Calculations on mobile holes (h⁺) in ScSb3S6 [P21/m] with HSE06 + SOC yield a Seebeck coefficient (1e+18 cm⁻³ doping, 600 K) of 603 μV/K, a Seebeck coefficient (1e+19 cm⁻³ doping, 600 K) of 405 μV/K, a Seebeck coefficient (1e+20 cm⁻³ doping, 600 K) of 210 μV/K and a Seebeck coefficient (1e+21 cm⁻³ doping, 600 K) of 36 μV/K.